Within DFT (r2SCAN), substitutional La on the W site in amorphous Ta40W35Si25 (mean over sites) (remark: a learned potential made the glass) is found to have a QB(La) of 0.65 e, a volume enclosed by the zero-flux surfaces around La of 18.8 Å³, a local magnetic moment of La of 0 μ_B and a distance between La and the closest atom of 2.63 Å.